First-principles data

HSE06 gives a vacancy of O in rutile SnO2 (P42/mnm) (charge +1, spin 1/2, about C2v symmetry, nucleus: Sn with 6 O at 2.05 to 2.09 Å, 4.82 Å from the atom with the most spin, mean of 4 alike) (remark: the isotropic part lacks core polarization) an isotropic component of the tin-119 hyperfine tensor of -130 MHz and an anisotropic ¹¹⁹Sn hyperfine coupling constant b (A∥ = a + 2b) of -0.73 MHz.